## 4H-silicon carbide, antisite C on the Si sublattice next to a vanadium dopant on a Si site, 4H polytype, charge 0, C1 symmetry, local vibrational mode: the 4th highest of 6, mostly of atoms other than the defect's C, in a phonon gap
DFT (r2SCAN) results
remark: its lab check passed, but had no case like this
change in harmonic wavenumber when the defect's carbon-12 atom is replaced by carbon-13: -1.6 cm-1

## alpha-germanium, substitutional Sn impurity next to H in an interstitial position, at the measured lattice, charge -1, C3v symmetry, local vibrational mode: the highest of 2, mainly a stretch of Ge-H
DFT (r2SCAN) results
remark: the cell may be too small
deuterium isotopic shift Δν in the harmonic approximation (D substituted for the defect H): -413.1 cm-1
harmonic frequency ratio r = ω(H)/ω(D) for deuterium substitution of the defect's hydrogen: 1.409

## cubic yttria (space group Ia-3), O self-interstitial next to an O self-interstitial, charge 0, C1 symmetry, local vibrational mode: the 2nd highest of 2, mainly a stretch of O-O
DFT (r2SCAN) results
remark: its lab check passed, but had no case like this
harmonic wavenumber shift Δν̃ of the doubly ¹⁸O-labeled defect relative to the ¹⁶O/¹⁶O defect: -23.1 cm-1
ν<sub>harm</sub>(¹⁸O) − ν<sub>harm</sub>(¹⁶O) for substitution of one oxygen atom 1.48 Å from the O of the defect: -27.7 cm-1

## α-stannous oxide, In dopant on a Sn site next to a N dopant on an O site, charge 0, Cs symmetry, local vibrational mode: the 2nd highest of 2
DFT (r2SCAN) results
remark: its lab check passed, but had no case like this
harmonic wavenumber shift Δν for ¹⁵N-for-¹⁴N substitution at the defect's nitrogen atom: -12.7 cm-1

## zinc-blende ZnSe, H in an interstitial position next to H in an interstitial position, charge 0, D2d symmetry, local vibrational mode: the 2nd highest of 3, mainly a rattling of the whole H2 molecule, 2-fold degenerate
DFT (r2SCAN) results
Δω<sub>harm</sub> (H → D at both defect H atoms): -192.7 cm-1
H/D wavenumber ratio in the harmonic approximation on deuteration of both of the defect's hydrogen atoms: 1.406

## wurtzite gallium(III) nitride (space group P6<sub>3</sub>mc), B dopant on a Ga site next to a Sn dopant on a Ga site, charge +1, C1 symmetry, local vibrational mode: the 2nd highest of 7
DFT (r2SCAN) results
remark: may lie within the host's longitudinal optical band
¹¹B→¹⁰B isotope shift of the harmonic frequency for the defect's B atom: 14.1 cm-1

## diamond (carbon), substitutional Mg impurity next to a C self-interstitial, charge -2, C1 but nearly Cs symmetry, local vibrational mode: the highest of 2 found about its light atoms, mostly of atoms other than the defect's C
DFT (r2SCAN) results
remark: the defect has a further local mode, which wasn't calculated
isotope shift of the harmonic wavenumber for ¹³C in place of ¹²C at a nearby C: -34.6 cm-1

## zinc-blende gallium(III) phosphide (space group F-43m), O dopant on a P site next to H in an interstitial position, charge +2, Cs symmetry, local vibrational mode: the 4th highest of 4, in a phonon gap
DFT (r2SCAN) results
remark: its lab check passed, but had no case like this
ν<sub>harm</sub>(¹⁸O) − ν<sub>harm</sub>(¹⁶O) for isotopic substitution of the defect O: -10.5 cm-1